| formula | case | theory | remark | result |
|---|---|---|---|---|
| wurtzite GaN | substitutional gold impurity at the gallium site, charge 0, spin 1, about Cs symmetry, nucleus: N with 3 Ga at 1.88 to 1.93 Å and 1 Au at 2.12 Å, 2.12 Å from the atom with the most spin, mean of 2 alike | r2SCAN on HSE06 geometries | the ground state is unsure | e²Qq/h (¹⁴N) 0.88 MHz; atomic spin population (Voronoi partitioning) 0.165 electrons |
| clean monoclinic HfO2(-111) surface | band of the symmetric Si-C stretch of CH3 bonded to Si (one mode per cell) at the reacting site after the step SiMe3Cl → SiMe3* + Cl*, 1.3 nm² cell | PBEsol | not checked against measurements; the product may have lower forms; rough, from few k-points | sum of the two in-plane components of the infrared intensity per cell 0.9 km/mol |